1. hafnon (HfSiO4), Ni_Hf, charge 0, spin 1, about C1 symmetry, nucleus: O with 1 Si at 1.61 Å, 1 Ni at 2.05 Å and 1 Hf at 2.21 Å, 2.05 Å from the atom with the most spin: DD-PBE0 on HSE06 geometries isotropic part of the ¹⁷O hyperfine tensor -24.0 MHz, A_dip(¹⁷O) (A∥ = A_iso + 2A_dip) -3.50 MHz, ¹⁷O quadrupole coupling constant 3.29 MHz, spin density integrated over the atom's Voronoi cell 0.030 electrons
2. monoclinic ZrO2 (space group P21/c), Al on Zr's site next to interstitial H, charge -1, spin 1/2, about C1 symmetry, nucleus: Zr with 7 O at 2.07 to 2.32 Å, 3.32 Å from the atom with the most spin: PBEsol on HSE06 geometries (remark: this charge is never the stable one) spin density integrated over the atom's Voronoi cell 0.076 electrons
3. Si(NH2)2(OH)-N(SiH3)2 cluster model of silicon nitride at the second transition state of NH3-mediated Si–N bond hydrolysis in water, 3 further explicit waters, etchant at 1 mol/L, associative path; at this point: Si-N breaks: ωB97M-V/SMD//B3LYP-D4 Si-N Wiberg bond order (bond to the leaving group) 0.10, net atomic charge of the silicon centre from intrinsic atomic orbitals 1.83 e, leaving N atom charge (IAO) -1.36 e
4. amorphous Ga2O3, Ga atom (bonded to 5 O; 3.61 Å from the defect) at an O vacancy holding one H (charge +1; as H on metal; the missing O was bonded to 3 Ga; nearest metals Ga at 1.8 Å, Ga at 2.2 Å, Ga at 2.3 Å, Ga at 3.1 Å and Ga at 3.6 Å): HSE06 on r2SCAN geometries (remark: such values missed their lab check; a learned potential made the glass; the sign means little, as η is near 1) ⁷¹Ga NMR quadrupolar coupling parameter C_Q 6.2 MHz
5. Mo(N(CH3)2)4(a) → Mo(N(CH3)2)3(a) + N(CH3)2(a) on Mo(110) at an Al precoverage of 14.3 nm⁻², 1.75 nm² cell: optB88-vdW//rev-vdW-DF2 (remark: the same calculation in rev-vdW-DF2 missed its lab check on clean surfaces' barriers; the path may rise further; only an estimate, as no saddle converged) forward activation barrier from the adsorbed reactant 0.57 eV, energy of the activated complex relative to the reactant in the gas phase -0.58 eV
6. uncovered (0001) face of cobalt, surface Co atom (bonded to 9 Co, and to Cl of the adsorbate; 0.1 Å above the adsorbate-free surface's top heavy atom; one of 8 alike) beside the adsorbed product of the step TaCl5 → TaCl4* + Cl*, coverage 1.19 per nm²: RPBE ΔSCF on r2SCAN+rVV10 geometries (remark: its lab check passed, but had no case like this; its calibration, in a metal, may not carry over; the product may have lower forms; about the mean of a spin-split line) binding energy of the Co 2p3/2 photoemission line (zero at the Fermi level, calibrated using one measured line) 778.08 eV
7. an O vacancy near the interface of amorphous Al2O3 on amorphous SiO2, 0.5 Å into the amorphous SiO2 from interface 1, total charge 0, reaction: the O vacancy + H2 → 2 H on its cations: HSE06 + transition-state theory with a kT/h prefactor (remark: one path at one site in one model; not checked against measurements) lg(kf/s⁻¹), ZPE-corrected, at 125 °C -18.7, lg(kf/s⁻¹), ZPE-corrected, at 400 °C -5.5, log10(k_reverse [s⁻¹]) at 125 °C, incl. ZPE -20.8, log10(k_reverse [s⁻¹]) at 400 °C, incl. ZPE -6.8
8. α-cristobalite SiO2(101) with 4.9 single silanols per nm², reaction O-WF4(OH)* + H2O → O-WF3(OH)2* + HF (co-reactant's ligand exchange; following O-H* + WF6 → O-WF5* + HF and then O-WF5* + H2O → O-WF4(OH)* + HF; the grafted W is bonded to one O of the surface), 1.63 nm² cell: transition-state theory on HSE06-D3(BJ)//r2SCAN+rVV10 with a ωB97M-V cluster correction (remark: r2SCAN+rVV10 missed its lab check on barriers) base-10 logarithm of the forward reaction rate (s⁻¹ per vacant site) for the gaseous reactant at 1 Torr and 100 °C -6.8, base-10 logarithm of the forward reaction rate (s⁻¹ per vacant site) for the gaseous reactant at 1 Torr and 200 °C -5.0, base-10 logarithm of the forward reaction rate (s⁻¹ per vacant site) for the gaseous reactant at 1 Torr and 300 °C -3.9, base-10 logarithm of the forward reaction rate (s⁻¹ per vacant site) for the gaseous reactant at 1 Torr and 400 °C -3.1, base-10 log of the elementary-step rate constant, in s⁻¹, from the adsorbed initial state at 100 °C -5.7, base-10 log of the elementary-step rate constant, in s⁻¹, from the adsorbed initial state at 200 °C -1.8
9. added Ni atom in a-Al2SiO5, charge +1, mean over cells: HSE06 on r2SCAN geometries (remark: not checked against measurements; a learned potential made the glass) barrier to diffuse 10 Å from its lowest-energy site 1.43 eV
10. added Nb atom in a-Ni60Nb40, relaxed from the largest voids, mean over sites: PBEsol on r2SCAN geometries (remark: the same calculation in r2SCAN missed its lab check; a learned potential made the glass; single hops understate the barrier to diffusion) minimum migration energy for one hop 1.41 eV
11. P_Si + H near the HfSiO4/Si(001) interface, 3.2 Å into the Si from interface 1, the upper (001) face of Si against HfSiO4: r2SCAN meta-GGA (remark: one site in one model; its depth differs with its charge; the same calculation in HSE06 missed its lab check) thermodynamic transition level ε(+2/0) relative to the Si valence band maximum 0.33 eV
12. aqueous scission of the Si-Si bond in SiH(OH)-Si by HF together with H3O⁺ on the edge of a 10-atom silicon cage terminated with H, a cluster model of Si (100), 3 further explicit waters, etchant at 1 mol/L, its parts already together, a second alternative to the lowest path found, direct path with no adduct: LC-ωPBE-D3(BJ)/SMD//B3LYP-D4 (remark: this method missed its lab check) ΔG‡(25 °C, largest rise from reactants or any earlier minimum) 126.9 kJ mol⁻¹
13. Si(111), with one OH on each top Si atom, one impact of a neutral 25 eV Ar atom, incident along the normal, aimed at a point 0.1 Å from the highest Si atom, on a line that passes 0.70 Å from H 2.1 Å above the top and 0.18 Å from O 1.7 Å above the top, slab at 0 K, depths below the host's highest atom, negative above it: r2SCAN molecular dynamics (remark: one trajectory, not a mean) projectile kinetic energy at 1.2 fs 25.01 eV, projectile kinetic energy at 7.1 fs 24.85 eV, projectile kinetic energy at 13 fs 22.93 eV, projectile kinetic energy at 20.3 fs 11.39 eV, projectile kinetic energy at 21.4 fs 9.24 eV, projectile kinetic energy at 44.6 fs 0.50 eV
14. bare monoclinic HfO2(001), surface Hf atom (bonded to 4 O, and to O of the adsorbate; 0.9 Å below the adsorbate-free surface's top heavy atom) beside intact adsorbed H2O2, coverage 0.95 per nm²: r2SCAN on r2SCAN+rVV10 geometries (remark: the surface is metastable, as it has a lower form; at best metastable, as a reacted form is lower; a bond of the surface opens) net Bader charge of the hafnium atom in the ground state 2.54 e, Q_Bader of Hf (final state, incl. core-hole charge) 2.69 e
15. the reaction Ni(EtCp)2* → Ni(EtCp)* + (EtCp)* on Ni/Si-terminated NiSi(010) (axes b < a < c): r2SCAN+rVV10//rev-vdW-DF2 (remark: this method puts whole depositions too far uphill) ΔrE for separately adsorbed species -2.90 eV
16. IrSi (space group Pnma), added Ge atom, having taken the site of one Si, which it pushed off: r2SCAN meta-GGA net Bader charge of germanium 0.46 e, Ge site moment, m(Ge) 0 μB, relaxation volume ΔV_rel 17.2 Å³, shortest germanium-iridium distance 2.41 Å, shortest germanium-silicon distance 2.42 Å